First-principles data

Compound  Space group  Theory  Result
tetragonal Y3Si2  No. 127  r²SCAN  formation energy from the elements -0.78 eV atom⁻¹
cubic Sc2OsZn(110) surface  No. 225  r2SCAN+rVV10  surface energy per unit area 1.92 J m-2